Simulation summary

## zinc selenide (001) with a holmium overlayer
DFT-r2SCAN results
interfacial energy: -2.89 J m-2

## CuNbO₃(110) [C2/m] covered by cobalt monosilicide (110) [P2₁3]
r2SCAN+rVV10 results
remark: this method failed a lab check: work of separation
W_sep: 1.31 J m-2

## tellurium(101̄0) [P3₁21]/indium phosphide (100) [F4̄3m]
r2SCAN+rVV10 with HSE06 band edges results
valence-band edge of the film above that of the substrate: 1.29 eV
conduction-band edge of the film above that of the substrate: 0.32 eV

## substitutional Mo on the Ti site at the TiSi(010)/Si(110) interface, sheet concentration of 1.59×10¹⁴ atoms/cm²
DFT-r2SCAN results
remark: the contact is strongly strained; an idealized interface; this method failed its lab check
energy of segregation to the interface from within TiSi: -0.29 eV

## barium orthostannate (001) [I4/mmm] covered by barium tungstate (001) [I4₁/a]
r2SCAN+rVV10 results
W_sep: 0.70 J m-2
closest atomic contact across the interface: 2.64 Å
interface dipole potential: 1.35 eV

## Al0.375Ga0.625Sb/AlAs0.375Sb0.625 on InAs(001)
HSE06 + SOC results
conduction-band edge of the second layer above that of the first layer: -0.140 eV
valence-band edge of the first layer above that of the second layer: 0.433 eV
theoretical band gap Eg of the first layer: 1.064 eV
theoretical band gap Eg of the second layer: 1.357 eV

## Fm-3m PbS(100) on Ia-3 Sc2O3(100)
r2SCAN+rVV10 with HSE06 band edges results
valence-band edge of the film above that of the substrate: 2.89 eV

## Cr₃C(001) [Pnma] covered by indium(110) [I4/mmm]
r2SCAN+rVV10 results
W_sep: 3.00 J m-2
closest atomic contact across the interface: 2.65 Å
contact potential difference Φ(film) − Φ(substrate): -0.28 eV